Calculated properties

1. Zr5Sn3 (P63/mcm, no. 193), structure optimized with r2SCAN: r2SCAN + SOC + Boltzmann transport with a constant mean free path (remark: not checked against measurements) transverse ordinary magnetoresistance Δρ/ρ0 (three-axis mean, B × mean free path = 100 T·nm) 2.1 %, transverse ordinary magnetoresistance Δρ/ρ0 (three-axis mean, B × mean free path = 1000 T·nm) 47 %, longitudinal Lorentz-force magnetoresistance Δρ/ρ0 (three-axis mean, B × mean free path = 100 T nm) 0.78 %, longitudinal Lorentz-force magnetoresistance Δρ/ρ0 (three-axis mean, B × mean free path = 1000 T nm) 14 %
2. gaseous MoOCl(OtBu)⁻, doublet, anion of: (tert-butoxo)chlorooxomolybdenum: ωB97X-D3(BJ) zero-point vibrational energy (ZPVE) 3.517 eV
3. surface product of WF6 + N-H* → N-WF5* + HF on a-Si3N4 with 4.3 NH2 and 4.3 NH sites per square nanometer, reaction WF5* + H2 → WHF4* + HF, simulation cell cross-section 1.16 nm²: optB88-vdW//r2SCAN+rVV10 (remark: not checked against measurements; its edge-sharing tetrahedra may be unusually reactive; one patch of a glass that a learned potential made; the precursor's own reaction is doubtful; the slab has a lower form) net reaction energy with reactants and products at infinite separation 1.58 eV, overall energy change from isolated reactants to isolated products (with annealing of the surface) 1.42 eV
4. non-crystalline In–Ga–Zn oxide with [In]:[Ga]:[Zn] = 5:1:6, O atom (bonded to 1 In, 1 Ga and 2 Zn; 2.85 Å from the defect) at interstitial H (charge +1; as a hydroxyl; nearest metals Zn at 2.6 Å, Ga at 2.7 Å, Zn at 2.8 Å, Zn at 2.8 Å and In at 2.9 Å): HSE06 on r2SCAN geometries (remark: such values missed their lab check; a learned potential made the glass) nuclear quadrupole coupling constant C_Q of ¹⁷O 2.33 MHz
5. AlCl3 adsorbed on Ge(100)-(2×1), with one Cl on each dimer atom, coverage 0.78 per nm², intact: r2SCAN+rVV10 net Bader charge of the adsorbate 0.02 e, change in vacuum level on adsorption 0.10 eV
6. wurtzite-structure GaN containing 12.5 at.% strontium and 12.5 at.% hafnium relative to total cations, σ = 0, single SQS configuration, Ga36Sr6Hf6N48: r2SCAN+rVV10 (remark: not checked against measurements) piezoelectrically stiffened longitudinal sound velocity along the c axis 6.41 km/s
7. Mo (Im-3m), Ni on Mo's site: RPBE (remark: the same calculation in PBEsol missed its lab check) principal value of the isotropic elastic dipole tensor, P (positive = expansive) -6.0 eV
8. monoclinic ZrO2 (P21/c, no. 14), N_O–H_i pair, charge -1, spin 1/2, on the O site with 3 Zr at a mean 2.09 Å, about C1 symmetry, nucleus: Zr with 7 O at 2.05 to 2.30 Å, 5.77 Å from the atom with the most spin: DFT-HSE06 (remark: hardly checked against measurements for such a metal; this charge is never the stable one; much of the isotropic part may be the PAW potential's error; the isotropic part is numerically unsure by about 3 MHz; the orbital term is left out, and may be large; the isotropic part lacks core polarization) isotropic ⁹¹Zr HFCC -6.67 MHz
9. MoO2(NH)(ad) → MoO(OH)N(ad) step on the Mo/N termination of β-Mo2N(001): r2SCAN+rVV10//rev-vdW-DF2 (remark: this method puts whole depositions too far uphill) ΔE of reaction with adsorbates at infinite separation 0.42 eV
10. transition state of the gas-phase oxidative addition Ru(C2H5)Cp(CO) + CH3CH2I → Ru(C2H5)2CpI(CO), on the singlet potential energy surface: ωB97X-D3(BJ) breaking C–I bond length 2.48 Å, order of the breaking carbon-iodine bond from Mayer analysis 0.61, r(Ru–C) for the bond being formed 2.71 Å, Ru–C Mayer bond order (forming bond) 0.30, r(Ru–I) for the bond being formed 2.69 Å, Ru–I Mayer bond order (forming bond) 0.67
11. Σ5(430)/(100)[001] asymmetric tilt GB in fcc Cu: DFT-r2SCAN largest interstitial void radius, measured to the nearest nucleus 1.98 Å
12. gaseous RuH2(CO)3, name: tricarbonyldihydridoruthenium: ωB97M-V without VV10//ωB97X-D3(BJ) μ 1.45 D
13. SrNi2Ge (P63/mmc, no. 194): DFT-r2SCAN (remark: not checked against measurements) Sr s-orbital share of the PDOS at EF 6 %, percentage Sr p character of the projected density of states at the Fermi level 1 %, Sr-d fraction of the projected DOS at the Fermi energy 4 %, Ni s-orbital share of the PDOS at EF 8 %, percentage Ni p character of the projected density of states at the Fermi level 4 %, Ni-d fraction of the projected DOS at the Fermi energy 54 %
14. low-k organosilicate glass (SiCOH) with a 2:3 CH3:Si ratio (Si27C18O45H54 supercell), reaction Si-O + H2S → Si-SH + H-O of one molecule with one Si-O bond, single typical site: bond length 1.62 Å, Si under attack with 4 O neighbors, departing O with 2 Si neighbors and a bond angle of 139°: r2SCAN+rVV10 (remark: this method missed its lab check on reaction energies; the glass is a bond-switching model) reaction Gibbs energy at 25 °C and 1 bar partial pressure of each gas 1.26 eV, reaction Gibbs energy at 400 °C and 1 bar partial pressure of each gas 1.84 eV, reaction Gibbs energy at 900 °C and 1 bar partial pressure of each gas 2.57 eV
15. NbNi3 (Pmmn, no. 59), geometry optimized at the r²SCAN level, axis convention a < c < b: DFT-r2SCAN ρλ along the a axis at constant λ 11.7 ×10⁻¹⁶ Ω m², b-axis ρ₀λ figure of merit in the constant-mean-free-path approximation 10.5 ×10⁻¹⁶ Ω m², ρλ along the c axis at constant λ 23.1 ×10⁻¹⁶ Ω m², ρ0λ from the directionally averaged conductivity in the constant-mean-free-path approximation 13.4 ×10⁻¹⁶ Ω m²
16. B4C (Cm, no. 8), Fe_i: DFT-HSE06 (remark: a lower state may be missing; less sure for a partly filled d or f shell; a charge may not be stable; the host's gap may be too narrow; this method missed its lab check) (-/2-) CTL above the VBM 3.71 eV, (-/2-) CTL below the CBM 0.09 eV
17. non-crystalline In–Ga–Zn oxide with [In]:[Ga]:[Zn] = 2:1:1, O atom (bonded to 3 In and 1 Zn; 3.37 Å from the defect) at an O vacancy (charge +2; the missing O was bonded to 1 In and 2 Ga; nearest metals Ga at 2.3 Å, In at 2.5 Å, Ga at 2.6 Å, In at 3.1 Å and In at 3.6 Å): LAK on r2SCAN geometries (remark: such values missed their lab check; a learned potential made the glass) nuclear quadrupole coupling constant C_Q of ¹⁷O -3.23 MHz
18. clean TiN (100) facet, reaction InCp → C5H4In* + H* (by C-H scission, with the H going to the surface's N; InCp = (cyclopentadienyl)indium), simulation cell cross-section 1.16 nm²: RPBE//r2SCAN+rVV10 (remark: not checked against measurements; its electronic state is in doubt) ΔE_rxn (separated reactants → adsorbed products) 1.44 eV
19. the gas-phase dissociative ionization e⁻ + BBr2(SH) → BBr2⁺ + SH + 2 e⁻: PBE0-D3(BJ)//ωB97X-D3(BJ) (remark: not checked against measurements) thermochemical threshold at 0 K 11.61 eV
20. V_O–H complex with a single H in low-density a-InGaZnO4 (density 5.24 g/cm³), average over sites: DFT-r2SCAN (remark: a learned potential made the glass; not checked against measurements) lowest single-hop barrier from metal-bound H to hydroxyl, charge state +1 1.30 eV, Ea,min of a single metal-to-metal H hop, q = +1 1.30 eV
21. TiSi2 (Cmcm, no. 63), Pt_Si, Si 4c site with nearest-neighbor Si at 2.51 Å: DFT-PBEsol (remark: not checked against measurements) E_f − E_f,min for Pt sites, Ti-rich limit bounded by zero native defect formation energy 0.00 eV, E_f − E_f,min for Pt sites, Si-rich limit bounded by zero native defect formation energy 0.00 eV, formation energy above that of the most favorable Pt site, for chemical potentials at the middle of their allowed range 0.00 eV
22. Si-site Ti at the coherently matched interface of TiSi2(001) (C54 structure) with SiO2(0001) (α-quartz, O termination), one antisite atom per 0.59 nm², matched at 1:1 surface cells, rotated by 0.1°, SiO2 strained by -2.9% and -3.4%, with a the shortest axis and c the longest: RPBE (remark: not checked against measurements; an idealized interface, with no sites tried inside the SiO2; the antisite atom relaxes over 1 Å off that site) min E_seg vs. substitutional solute in bulk TiSi2 (E_seg < 0: segregation favored) -2.11 eV
23. gaseous SnH3(NHtBu), name: (tert-butylamido)trihydridotin: ωB97M-V//ωB97X-D3(BJ) (remark: not checked against measurements) first vertical ionization energy 8.39 eV, IP_ad 7.76 eV
24. gaseous THF, name: tetrahydrofuran: binary-encounter-Bethe (BEB) theory on Hartree-Fock orbitals with an ωB97M-V threshold (remark: not checked against measurements) electron energy at which the ionization cross section peaks 81 eV